Calculated properties

Task: estimate the PBEsol result for TlPbI3 [Pm-3m] (at 4 GPa).
Answer: hole effective mass m_h* harmonically averaged over directions 0.056 m_e

Task: estimate the LAK result for YSc2AlN4 [I4/mmm].
Answer: hole effective mass m_h* harmonically averaged over directions 0.409 m_e

Q: What does PBEsol give for ordered LiTa0.5Nb0.5O3 [#146] (biaxial ε_∥ = +2%, (0001) plane)?
A: The hole effective mass m_h* harmonically averaged over directions is 2.117 m_e, the energy difference ΔE with respect to the unstrained lattice is 5.090 meV per atom and the mean biaxial stress (tension positive) is 4.198 GPa.

Q: What does LDA give for Na6AsPO8 [P23]?
A: The hole effective mass m_h* harmonically averaged over directions is 4.553 m_e.

Q: What does PW91 give for a free-standing 2D crystal of ordered Sn0.5Ge0.5Bi2S4?
A: The hole effective mass m_h* harmonically averaged over directions is 0.804 m_e.

Task: estimate the PBE+D3(BJ) result for ordered MoS1.5Se0.25Te0.25 [#156] (remark: doubtful: the gap is so narrow that the bands may be inverted).
Answer: hole effective mass m_h* harmonically averaged over directions 1.082 m_e

Task: estimate the PBEsol result for ordered Mg0.75Zn0.25O [#12] (applied [100]–[010] shear of +2.25%).
Answer: hole effective mass m_h* harmonically averaged over directions 1.211 m_e, energy difference ΔE with respect to the unstrained lattice 1.349 meV per atom and shearing stress 2.037 GPa

Task: estimate the PBE result for Sc2Ti2O7 [#12] (biaxial ε_∥ = +1.5%, (010) plane) (remark: doubtful).
Answer: hole effective mass m_h* harmonically averaged over directions 1.562 m_e

Q: What does PBE give for Al3P2As [P3m1]?
A: The hole effective mass m_h* harmonically averaged over directions is 0.309 m_e, the Hill shear modulus is 44.60 GPa, the Hill-averaged Young's modulus is 112.2 GPa, the C11 is 145.1 GPa and the C12 is 47.88 GPa.

Q: What does GLLB-SC give for Ti2Si3C5 [P3m1] (at 4 GPa) (remark: doubtful)?
A: The hole effective mass m_h* harmonically averaged over directions is 1.923 m_e.

Task: estimate the PBE+D3 result for Sb2SSeTe [#160] (remark: doubtful).
Answer: hole effective mass m_h* harmonically averaged over directions 0.220 m_e

Task: estimate the r²SCAN+D3(BJ) result for ruthenium tetraoxide (RuO4) [#15] ([001] axis strained uniaxially by -1.6%) (remark: doubtful).
Answer: hole effective mass m_h* harmonically averaged over directions 2.394 m_e

Q: What does LDA give for Sn2Ge2SeS2Te [Pm] (+1.6% uniaxial strain along [001])?
A: The hole effective mass m_h* harmonically averaged over directions is 0.393 m_e.

Task: estimate the r2SCAN result for Al2Zr2O7 [#12] (at a pressure of 4 GPa).
Answer: hole effective mass m_h* harmonically averaged over directions 1.619 m_e

Q: What does r2SCAN give for ordered RuGe0.25Si0.75 [#146] (remark: doubtful: the gap is so narrow that the bands may be inverted)?
A: The hole effective mass m_h* harmonically averaged over directions is 1.258 m_e.

Q: What does PBEsol give for ordered Mg0.5Zn0.5Se [#160]?
A: The hole effective mass m_h* harmonically averaged over directions is 0.299 m_e, the Hill shear modulus is 19.87 GPa, the Hill-averaged Young's modulus is 53.19 GPa, the C11 is 87.02 GPa and the C12 is 40.34 GPa.